According to r²SCAN, monoclinic InAg2Y8 (C2/m) has an electrons per atom (filled shells, Y 4d) of 2.0, a band centre from the Fermi level (filled shells, Y 4d) of -1.19 eV, an electrons per atom (filled shells, Ag 4d) of 9.7, a band centre from the Fermi level (filled shells, Ag 4d) of -5.29 eV, an electrons per atom (filled shells, In 5s) of 1.2 and a band centre from the Fermi level (filled shells, In 5s) of -5.85 eV.